DFT results

With DFT (PBEsol), we obtain for TaHf<sub>2</sub>NbC<sub>4</sub> (space group No. 47) a density of 11.46 g/cc, a mean NN distance of 2.212 Å, an a-axis length of 3.234 Å, a cell parameter along the b axis of 4.974 Å, a lattice constant c of 6.113 Å and an average nearest-neighbor distance at the 12-coordinate C site of 2.704 Å.

Calculations on PtCdSb<sub>3</sub> (space group No. 107) with rVV10 yield a DOS within ~0.2 eV of E<sub>F</sub> of 0.507 states/eV per atom.